the gas-phase dissociative ionization e⁻ + SiF2Cl2 → SiF2Cl⁺ + Cl + 2 e⁻; CCSD(T)//ωB97X-D3(BJ) (remark: not checked against measurements); thermochemical threshold at 0 K 13.46 eV
Ruddlesden-Popper Ba3Zr2O7, (001) film at +2% biaxial strain, space group Cmcm, the ideal Ruddlesden-Popper cell's axes a ≤ b, single domain at 0 K and fixed strain; r²SCAN+rVV10 with PBEsol's Born charges and ε∞ (remark: not checked against measurements); mean static dielectric constant ε0 61.4; static relative permittivity along the film normal 21.4; static dielectric constant along a 81.3; b-axis static dielectric constant 81.3; static permittivity εc 21.4
amorphous SiO2 film surface with an areal OH density of 4.1/nm², reaction O-H* + Ru(C6H6)(chd) → O-Ru(C6H6)(chd·H)* (Ru(C6H6)(chd) = (benzene)(1,3-cyclohexadiene)ruthenium) at a full inhibitor layer of bis(dimethylamino)dimethylsilane (bound by SiMe2(NMe2)2 + H* → SiC4H12N* + C2H7N; 2.1 per nm²), less one molecule per cell,, in-plane cell area 1.45 nm²; optB88-vdW//r²SCAN+rVV10 (remark: not checked against measurements; one patch of a glass that a learned potential made; the reference layer relaxed to a lower form; the slab has a lower form); reaction energy from the separated reactants to the adsorbed products -0.59 eV
W–O bond cleavage in WO2(OH)-OWO2OH (a cluster model of WO3) by H2O2 in aqueous solution with the reagent's O–O bond left intact, 3 added explicit waters, c(etchant) = 1 mol/L, via initial addition of the new group to the metal; ωB97M-V/C-PCM//B3LYP-D4 (remark: this method missed its lab check; the change with temperature is unreliable; a lower path may exist; the metal has fewer neighbors than in many solids, so may react far more easily than its film; the metal may hold too few waters; ωB97M-V's barriers on metals are below measured ones; forms with a further bridge, which can be much lower, were left out); log₁₀(k_TST/s⁻¹) per bond (80 °C, [etchant] = 1 M) 1.0
non-crystalline InGaZnO4, Zn atom (neighbours O at 1.90, 1.93, 1.98 and 2.03 Å; nearest metal Ga at 2.99 Å; 2.45 Å from the defect) at interstitial H (charge +1; as a hydroxyl; nearest metals Ga at 2.3 Å, Zn at 2.5 Å, Zn at 2.5 Å, In at 2.6 Å and Zn at 2.7 Å); r²SCAN ΔSCF (remark: not checked against measurements; a learned potential made the glass; without the cell's charged background, about 0.2 eV higher per unit of positive charge); Zn 2p core-level shift (CLS) from the mean Zn binding energy in the pristine film 0.04 eV
gaseous ZrHCl3, name: trichlorohydridozirconium; ωB97X-D3(BJ); Hirshfeld charge of the zirconium atom 0.64 e; Hirshfeld charge of the hydrogen atom -0.15 e; Hirshfeld (stockholder) charge of each Cl atom -0.16 e
SiO2/Si0.5Ge0.5(001) interface with the Si0.5Ge0.5 strained to Si, Si dangling bond (backed by two Si and one Ge, a model of the Pb1 centre) near the interface, 1.0 Å into the Si0.5Ge0.5 from interface 1, total charge 0, reaction: Si-H → bare Si + H in a nearby bond; RPBE + transition-state theory with a kT/h prefactor (remark: one path at one site in one model; the same calculation in HSE06 missed its lab check); log10 kf (kf in s⁻¹, ZPE-corrected) at 125 °C -16.5; log10 kf (kf in s⁻¹, ZPE-corrected) at 400 °C -4.3; log10 of the backward rate constant in s⁻¹, including ZPE correction, at 125 °C 6.5; log10 of the backward rate constant in s⁻¹, including ZPE correction, at 400 °C 9.4
solid Sn(C9H16NS2)2(C4H9)2 (C9H16NS2 has SMILES CCN(C(=S)[S-])C1CCCCC1, C4H9 has SMILES [CH2-]CCC), type: molecular crystal, space group: P-1, Z (primitive): 2, model: ordered (actual crystal disordered); rev-vdW-DF2; density 1.395 g/cm3
freestanding 1T-ZrS2 monolayer with one Ti adatom; HSE06 (remark: not checked against measurements); formation energy of the neutral defect relative to hcp Ti 0.10 eV
YIr4B4 [P42/n], geometry optimized at the r²SCAN level; r²SCAN+SOC + Boltzmann transport with a constant mean free path (remark: not checked against measurements); transverse ordinary magnetoresistance Δρ/ρ0 (three-axis mean, B × mean free path = 100 T·nm) 1.8 %; transverse ordinary magnetoresistance Δρ/ρ0 (three-axis mean, B × mean free path = 1000 T·nm) 53 %; longitudinal orbital magnetoresistance Δρ/ρ at Bℓ = 100 T nm, averaged over three axes 0.86 %; longitudinal orbital magnetoresistance Δρ/ρ at Bℓ = 1000 T nm, averaged over three axes 30 %
Au2TiAl [Fm-3m]; RPBE + Boltzmann transport (remark: the same calculation in r2SCAN missed its lab check; the phonons aren't converged; the lattice has imaginary phonons at 295 K in one or more functionals; the mean free path is too short for Boltzmann transport to be reliable); λ_mfp at 295 K, from ρλ/ρe-ph 2.57 nm; current-weighted mean electron scattering length λ_mfp at 295 K 2.77 nm
CH2CCH surface species on a NiSi2(111) slab with silicon termination; rev-vdW-DF2; net charge of the adsorbed species by Bader analysis -1.95 e; ΔWF on adsorption, 1.15 nm² per adsorbate -0.30 eV; highest adsorbate normal-mode frequency (harmonic approximation) 3012 cm⁻¹
gaseous SnOF, name: fluorooxotin; ωB97M-V without VV10//ωB97X-D3(BJ); molecular dipole moment 3.47 D
MnP-type NiSi [Pnma], r2SCAN structure, axes b < a < c; HSE06; mean Fermi velocity vF 9.52 ×10⁵ m/s
a-In–Ga–Zn–O with cation ratio In:Ga:Zn = 2:1:1, O atom (bonded to 3 In and 1 Ga at 1.85 to 2.58 Å), non-defective cell, melt-quench realization 7; r²SCAN with semicore states (remark: such values missed their lab check; a learned potential made the glass; the sign means little, as η is near 1); oxygen-17 quadrupolar coupling C_Q 2.14 MHz
the gas-phase dissociative electron attachment e⁻ + CFBr2 → CFBr + Br⁻; PBE0-D3(BJ)//ωB97X-D3(BJ) (remark: not checked against measurements); thermochemical threshold at 0 K -1.08 eV